Compound  System  Theory  Result
proton-transfer transition state of the gas-phase ligand exchange ReCl5 + (CH3)3CNH2 → Re((CH3)3CNH)Cl4 + HCl  triplet path  ωB97X-V  interatomic distance R(Re-Cl) of the cleaving bond 2.73 Å; Mayer bond index of the breaking Re···Cl bond 0.44; interatomic distance R(H-N) of the cleaving bond 1.49 Å; Mayer bond index of the breaking H···N bond 0.23; Re···N separation in the nascent bond 1.98 Å; MBO(Re···N) for the bond being formed 0.97
homogeneous gas reaction ReCl5 + CH3 → ReCl4 + CH3Cl (abstraction route)  -  ωB97X-D3(BJ)  length of the reacting Re–Cl bond in the first reactant 2.29 Å; Mayer bond order in reactant 1 of the Re–Cl bond involved in the reaction 1.04; Hirshfeld charge of Re in the first reactant 0.46 e
proton-transfer transition state of the gas-phase ligand exchange ReCl5 + HN(CH3)2 → Re(N(CH3)2)Cl4 + HCl  triplet path  ωB97X-D3(BJ)  interatomic distance R(Re-Cl) of the cleaving bond 2.64 Å; Mayer bond index of the breaking Re···Cl bond 0.46; interatomic distance R(H-N) of the cleaving bond 1.51 Å; Mayer bond index of the breaking H···N bond 0.21; Re···N separation in the nascent bond 1.99 Å; MBO(Re···N) for the bond being formed 0.94